We ran r²SCAN on r²SCAN+rVV10 geometries on a free-standing (001) film of 8 cation layers cut from monoclinic (P21/c) Hf0.5Zr0.5O2 (Hf and Zr in alternate planes, with 2 H2O taken up on each face per 27 Å² cell) (remark: not checked against measurements; sensitive to the arrangement of H) and found that its magnitude of the difference between its faces' vacuum levels is 0.31 eV.
When a freestanding ZrO2 membrane with (-111) faces and 5 cation layers, derived from the monoclinic P21/c polymorph (with 3 HCl taken up on each face per 44 Å² cell) is calculated with PBEsol on r²SCAN+rVV10 geometries (remark: not checked against measurements; sensitive to the arrangement of H), the magnitude of the difference between its faces' vacuum levels is 0.00 eV.
When a free-standing (001) slab of nonpolar orthorhombic (Pbcn) HfO2 with 6 cation layers (indexed on a 4.9 × 5.7 × 5.2 Å cell, with 2 H2O taken up on each face per 28 Å² cell) is calculated with LDA on r²SCAN+rVV10 geometries (remark: not checked against measurements; sensitive to the arrangement of H), the magnitude of the difference between its faces' vacuum levels is 0.00 eV.